DFT results

formula, space group, system, method, result
HfTiP, P31m, "V_Ti×, 27-site supercell, all Δμ = 0 relative to the elemental phases", DFT-PBEsol, E_f 1.75 eV
WReSn, I4/mmm, -, DFT-PBEsol, computed energy band gap 0.00 eV
Mg₆YTi, P4/mmm, -, DFT-PBEsol, spin polarization near the Fermi level 2.48 %; largest single-site spin moment (m_max) 1.282 Bohr magnetons
3R-calcium digermanide(112̄0) surface, -, d_slab = 3.9 Å, PET-OMAD-S (machine-learned potential), E_surf 0.83 J/m^2